The (V_Mg + Na_Mg) complex in magnesium oxide (Fm-3m) (lowest formation energy configuration for each q) was studied in HSE06 (remark: not checked against measurements), where its relaxation volume (charge 0) equals 7.6 Å³.

MoCl5 adsorbed on a full inhibitor layer of pyrrole (bound by pyrrole → C4H4N* + ½ H2; 3.9 per nm²) on pristine (100) surface of TiN (lateral cell area: 1.78 nm²) was studied in r2SCAN+rVV10, where its shortest distance from the molecule's Mo to an inhibitor's N equals 2.32 Å, its shortest distance from the molecule's Cl to the surface's Ti equals 2.39 Å, its height of the precursor's Mo above the undisturbed layer's top heavy atom equals -0.4 Å and its net Bader charge of the adsorbed molecule equals -0.94 e.

Within r²SCAN, an atom of arsenic in place of silicon at the coincidence boundary between (0001)-oriented ruthenium and the Si-terminated (111) face of CoSi2 (1 solute per 0.86 nm², 7:13 surface unit cell match, twist angle 5.2°, Ru strain 2% and 2%) (remark: not checked against measurements; an idealized interface, with no sites tried inside the Ru) is found to have a segregation energy from a substitutional site in bulk CoSi2 (negative if bound) (most stable site) of -0.24 eV.

Within rev-vdW-DF2, adsorbed O atom on O-precovered Rh(211), precoverage 15.0 × 10¹⁴ cm⁻² (simulation cell of 1.07 nm² in the surface plane) (remark: the search may have missed a lower arrangement of the layer) is found to have a net Bader charge on the adsorbate of -0.70 e, a work function change on adsorption of 0.26 eV and a highest harmonic wavenumber of the adsorbate of 488 cm-1.